First-principles data

| compound | symmetry | case | method | total magnetic moment per atom [μ_B/atom] |
|---|---|---|---|---|
| Ni₃Ta | I4/mmm, no. 139 | at the lattice parameters of TaPd₃ | PBE | 0.00 |
| Co₂SO₅ | C2, no. 5 | - | r²SCAN | 0.00 |
| MnNi₂Ge | Fm3̄m, no. 225 | at the lattice parameters of Ni₂MnSn | PBE | 1.06 |
| Mn₄Cu₃SrO₁₂ | Im3̄, no. 204 | - | PBE+U | 0.75 |